First-principles data

With DFT-r2SCAN, we obtain for SrAl2H8 [C2/m, no. 12] a volume of 11.9 Å³/atom.

With r²SCAN+U, we obtain for CaLa3Co2O8 [Cm, no. 8] a gap slope with pressure of -4.0 meV/GPa, a computed gap slope with log volume of 0.55 eV, a computed least direct gap slope with log volume of 0.74 eV, a log moment slope with log volume of 0.20 and a hydrostatic bulk modulus of 138 GPa.

With DFT-r2SCAN, we obtain for Li2B24C [P-4n2, no. 118] an absorption of a small sphere in water (400 to 700 nm) of 9.8 μm²/μm³ and an absorption of a small sphere in water (700 to 1350 nm) of 14 μm²/μm³.

Calculations on YZnPS [R-3m, no. 166] with r²SCAN+rVV10 shifted to the HSE06 gap yield a refractive index at long wavelengths of 2.84, an electronic permittivity of 8.09, a refractive index at 589 nm of 3.15, a birefringence at long wavelengths of 0.153, a birefringence at 589 nm of 0.221 and an onset of direct absorption at 1 per μm of 2.68 eV.

With r²SCAN+U, we obtain for Bi2NiRhO6 [P21/c] a quadrupole coupling size (Ni) of 6.05 MHz, a highest NQR line (Ni) of 3.39 MHz, a field gradient Vzz (Rh) of -2.42 ×10²¹ V/m² and a field gradient's asymmetry (Rh) of 0.75.

With DFT-r2SCAN, we obtain for alpha-indium iodate a formation energy of -0.59 eV/atom.

With DFT-r2SCAN, we obtain for Zr6CoZn [I4/mmm] a volume of 20.4 Å³/atom.

Calculations on Cs2NpF8 [I4/mmm, no. 139] with DFT-r2SCAN yield a nearest neighbours (Np–F) of 2.12 Å and a nearest neighbours (Cs–F) of 3.05 Å.

Calculations on VNiGe [Pnma, no. 62] with DFT-r2SCAN yield a formation energy of -0.40 eV/atom.

Calculations on PbGa2S4 [Fddd, no. 70] with DFT-r2SCAN yield a formation energy of -0.82 eV/atom.

With DFT-r2SCAN, we obtain for HfPdAl2 [Cmcm, no. 63] a states at the Fermi level of 0.32 per eV per atom.

Calculations on Na2AgNbS4 [I-42m, no. 121] with DFT-HSE06 yield a computed band gap of 2.25 eV.

With DFT-r2SCAN, we obtain for TlInF3 [I4/mmm] a hole mass (in the ab plane) of 1.9 m_e.

Calculations on Ti4InC [Cmcm] with DFT-r2SCAN yield a plasma frequency of 2.04 eV, a rms Fermi velocity of 1.96 ×10⁵ m/s, a resistivity times mean free path of 24.6 ×10⁻¹⁶ Ω m², a lowest plasma frequency of 1.69 eV, a highest plasma frequency of 2.46 eV and a resistivity times mean free path along best axis of 17.1 ×10⁻¹⁶ Ω m².

With r²SCAN+rVV10, we obtain for C6H12CaO12S2 [P-1, no. 2] an elastic constant (C44) of 4.5 GPa, an elastic constant (C55) of 4.9 GPa, an elastic constant (C66) of 9.8 GPa, an elastic constant (C14) of -2.0 GPa, an elastic constant (C15) of -1.0 GPa and an elastic constant (C16) of -1.2 GPa.

Calculations on C12H14O4Zn [Cc] with r²SCAN+rVV10 yield a field gradient Vzz (Zn) of -3.79 ×10²¹ V/m², a field gradient's asymmetry (Zn) of 0.45, a quadrupole coupling size (Zn) of 11.2 MHz and a highest NQR line (Zn) of 3.23 MHz.

Calculations on BaPtPuS3 [Cmcm, no. 63] with DFT-r2SCAN yield an electron density of states mass of 13 m_e, an effective density of conduction states at 300 K of 1.2e+21 per cm³, a distance to the next conduction band of its spin of 0.06 eV, a hole mass of 2.1 m_e, a hole density of states mass of 4.0 m_e and an effective density of valence states at 300 K of 2e+20 per cm³.

Calculations on C17H17ClN2O [P-1] with r²SCAN+rVV10 yield an electrons per atom (filled shells, C 2p) of 2.8, a band centre from the valence band top (filled shells, C 2p) of -5.14 eV, an electrons per atom (filled shells, H 1s) of 0.7, a band centre from the valence band top (filled shells, H 1s) of -5.60 eV, an electrons per atom (filled shells, O 2p) of 4.7 and a band centre from the valence band top (filled shells, O 2p) of -3.36 eV.

Calculations on ZnGa2Te2S2 [P1, no. 1] with r²SCAN+rVV10 yield a hole mass (at 20° from [01−1]) of 0.24 m_e, a hole mass (at 2° from a) of 1.5 m_e and a hole mass (at 17° from the normal to the ac plane) of 7.2 m_e.

With DFT-HSE06, we obtain for GeSbF5 [P1] a computed band gap of 5.62 eV.

Calculations on URuAl [P-62m, no. 189] with DFT-r2SCAN yield a plasma frequency of 2.48 eV, a rms Fermi velocity of 2.07 ×10⁵ m/s, a resistivity times mean free path of 19.6 ×10⁻¹⁶ Ω m², a lowest plasma frequency of 2.27 eV, a highest plasma frequency of 2.83 eV and a resistivity times mean free path along best axis of 13.8 ×10⁻¹⁶ Ω m².

With DFT-r2SCAN, we obtain for CaAg3In3 [Pmmn, no. 59] an electrons per atom (filled shells, Ag 4d) of 9.8, a band centre from the Fermi level (filled shells, Ag 4d) of -5.25 eV, an electrons per atom (filled shells, In 5s) of 1.3, a band centre from the Fermi level (filled shells, In 5s) of -5.53 eV, an electrons per atom (filled shells, In 5p) of 2.4 and a band centre from the Fermi level (filled shells, In 5p) of -2.82 eV.

Calculations on La5Ag2Si2 [Cmce] with DFT-r2SCAN yield a field gradient Vzz (Ag) of 5.81 ×10²¹ V/m², a field gradient's asymmetry (Ag) of 0.26, a field gradient Vzz (Si) of 2.44 ×10²¹ V/m² and a field gradient's asymmetry (Si) of 0.35.

Calculations on CuH10As4O16 [P-1, no. 2] with r²SCAN+U+rVV10 yield a formation energy of -1.19 eV/atom.

With DFT-r2SCAN, we obtain for Ba2PN3 [Cmce, no. 64] a nearest neighbours (P–N) of 1.62 Å and a nearest neighbours (Ba–N) of 2.69 Å.

With GW (G0W0 from r²SCAN), we obtain for BaMnF4 (barium manganese fluoride) [Cmc21, no. 36] a computed band gap of 6.42 eV.

Calculations on Mg2Pt2Zn [Immm, no. 71] with DFT-r2SCAN yield an electrons per atom (filled shells, Pt 5d) of 9.4, a band centre from the Fermi level (filled shells, Pt 5d) of -3.42 eV, an electrons per atom (filled shells, Zn 3d) of 10 and a band centre from the Fermi level (filled shells, Zn 3d) of -7.39 eV.

Calculations on Ir2AuZn4 [Cmmm, no. 65] with DFT-r2SCAN yield a mean Bader charge (Ir) of -0.81 e, a mean Bader charge (Au) of -0.52 e and a mean Bader charge (Zn) of 0.53 e.

With DFT-r2SCAN, we obtain for ThCr2Si2-type PuCo2Si2 a states at Fermi level with spin-orbit coupling of 0.26 per eV per atom.

With r²SCAN+rVV10, we obtain for AmScSb [P4/nmm, no. 129] a band centre from the Fermi level (filled shells, Sb 5s) of -9.88 eV, an electrons per atom (filled shells, Sb 5p) of 3.7 and a band centre from the Fermi level (filled shells, Sb 5p) of -3.11 eV.

With DFT-r2SCAN, we obtain for VCo3 [Pm-3m] an electrons per atom (filled shells, V 3d) of 3.9, a band centre from the Fermi level (filled shells, V 3d) of -2.85 eV, an electrons per atom (filled shells, Co 3d) of 7.9 and a band centre from the Fermi level (filled shells, Co 3d) of -2.40 eV.

Calculations on Ni3In2Sn [P6/mmm] with DFT-r2SCAN yield an interband ε2 (0.5 eV) of 27, an interband ε2 (0.75 eV) of 25, an interband ε2 (1 eV) of 33, an interband ε2 (1.25 eV) of 36, an interband ε2 (1.5 eV) of 23 and an interband ε2 (2 eV) of 12.